[r2SCAN+rVV10] Al₂Se₂S (C2/m): first-neighbor distance r(Al–S) = 2.30 angstrom, first-neighbor distance r(Al–Se) = 2.33 angstrom
[DFT-r2SCAN] CeYS₂F₂ (P4mm): average Bader charge of Ce = 2.04 e, average Bader charge of Y = 2.19 e, average Bader charge of S = -1.28 e, average Bader charge of F = -0.84 e
[DFT-r2SCAN] PdPt₂B₂ (Cc): 400–700 nm absorption cross section per volume of a sphere in water in the small-particle limit = 12 μm²/μm³, 700–1350 nm absorption cross section per volume of a sphere in water in the small-particle limit = 5.4 μm²/μm³
[DFT-r2SCAN] Pd₉Cu₃B₅ (P-62m): average Bader volume of Pd = 14.8 Å^3, average Bader volume of Cu = 11.4 Å^3, average Bader volume of B = 7.2 Å^3
[r2SCAN+rVV10 shifted to the HSE06 gap] BaLaAgTe2Se (Cmcm): calculated absorption onset relative to the band gap = 0.54 eV, photon energy hν at the 10 per micron onset of direct absorption = 2.92 eV, α_direct at λ = 589 nm = 0.069 per μm, ideal solar cell efficiency for a 0.5 μm thick absorber with direct absorption only = 12.9 %
[DFT-r2SCAN] Fe₂Rh₅Ir₂ (P-1): E_f = -0.06 eV per atom
[DFT-r2SCAN] SrP₂O₆ (strontium metaphosphate) (P2₁/c): density-of-states mass of conduction electrons = 0.51 m0, effective density of states in the conduction band at room temperature = 9.2e+18 cm⁻³, energy separation to the next conduction band = 1.13 eV, hole effective mass mh* = 13 m0, valence band DOS mass = 9.8 m0, effective density of states for holes at room temperature = 7.7e+20 cm⁻³
[r2SCAN+rVV10] CsUSe2F (P21/m): E_f = -2.23 eV per atom